r²SCAN+U run on triclinic MnYGeO₅ in P1̄, No. 2 finished: K_0 = 143 GPa
r2SCAN run on tetragonal AlTa₄B in P4/mcc, No. 124 finished: K_0 = 215 GPa
r2SCAN run on orthorhombic MoW₅V₆ in Immm, No. 71 finished: K_0 = 254 GPa
r2SCAN run on hexagonal Al₃CuRhCoHf₃ in P6̄, No. 174 finished: K_0 = 154 GPa
r2SCAN run on Y4NiB14 in P4/mnc finished: K_0 = 188 GPa
r2SCAN run on tetragonal Co₄MnGe₆ in I4̄2m, No. 121 finished: K_0 = 146 GPa
r2SCAN run on Mg2ZrIn in P4/mmm finished: K_0 = 71 GPa
r2SCAN run on KAgF3 in Pnma finished: K_0 = 49 GPa
r2SCAN run on monoclinic ZrPdBi₂O₆ in C2, No. 5 finished: K_0 = 106 GPa
r2SCAN run on tetragonal PtCrTi₂N in P4/mmm, No. 123 finished: K_0 = 206 GPa
r²SCAN+rVV10 run on Sr3CaRh in C2221 finished: K_0 = 18 GPa
r2SCAN run on hexagonal Ga₃RhSr in P6₃/mmc, No. 194 finished: K_0 = 75 GPa